r2SCAN+rVV10 on rescaled rev-vdW-DF2 geometries run on one substitutional Ni at a first-layer Si site on Si/Ti-terminated TiSi2(131) (C54 structure), a < b < c setting, Ni relaxes off-site (remark: the same calculation in rev-vdW-DF2 missed its lab check on pure metals) finished: substitutional formation energy referenced to ferromagnetic solid Ni and to solid Si = 0.83 eV, seg. energy (ref. like site at depth 4.6 Å, negative favors this site) = -0.42 eV
PBEsol on r2SCAN geometries run on substitutional Bi on the Ta site in amorphous Ni50Ta50, arithmetic mean over sites (remark: not checked against measurements; a learned potential made the glass; only 2 sites gave a value) finished: ΔE_sub, reference: bulk Bi, bulk Ta = 1.35 eV
BEEF-vdW on rescaled rev-vdW-DF2 geometries run on single Ir_Si defect 3.0 Å beneath the Si-terminated NiSi2(111) surface (remark: the same calculation in rev-vdW-DF2 missed its lab check on pure metals) finished: substitution energy E_sub (Ir on the Si site, elemental solid reference states) = 0.18 eV, seg. energy (ref. like site at depth 4.6 Å, negative favors this site) = 0.32 eV
RPBE on rescaled rev-vdW-DF2 geometries run on ferromagnetic Ni(111) surface with one top-plane Ni atom replaced by Hf (remark: the same calculation in rev-vdW-DF2 missed its lab check on pure metals) finished: E_sub (Hf from Hf(s), Ni to FM Ni(s)) = -1.37 eV, seg. energy (ref. like site at depth 4.0 Å, negative favors this site) = -0.29 eV
BEEF-vdW on rescaled rev-vdW-DF2 geometries run on one scandium atom replacing aluminum in the uppermost plane of the aluminum-terminated (001) face of theta-CuAl2 (remark: the same calculation in rev-vdW-DF2 missed its lab check on pure metals; run without spin, though it may be magnetic) finished: substitution energy E_sub (Sc on the Al site, elemental solid reference states) = -0.74 eV, seg. energy (ref. like site at depth 4.7 Å, negative favors this site) = 0.05 eV
BEEF-vdW on rescaled rev-vdW-DF2 geometries run on one C atom in Ti(0001) (substitutional site, top surface layer), off-site relaxation of C (remark: the same calculation in rev-vdW-DF2 missed its lab check on pure metals; magnetic, but relaxed without spin) finished: ΔE_sub for C replacing Ti, with μ(C) = E(CH4, gas) − 2 E(H2, gas) and μ(Ti) = E(solid Ti) per atom = 0.88 eV
RPBE on rescaled rev-vdW-DF2 geometries run on Ta(110) with one Ta atom 2.2 Å below the surface replaced by Zr (remark: the same calculation in rev-vdW-DF2 missed its lab check on pure metals) finished: substitution energy E_sub (Zr on the Ta site, elemental solid reference states) = 0.54 eV, seg. energy (ref. like site at depth 4.6 Å, negative favors this site) = 0.03 eV
BEEF-vdW on rescaled rev-vdW-DF2 geometries run on TiN(100) with one Ti at 0.2 Å depth replaced by Pt (remark: the same calculation in rev-vdW-DF2 missed its lab check on pure metals) finished: substitution energy E_sub (Pt on the Ti site, elemental solid reference states) = 5.16 eV, seg. energy (ref. like site at depth 4.2 Å, negative favors this site) = -2.11 eV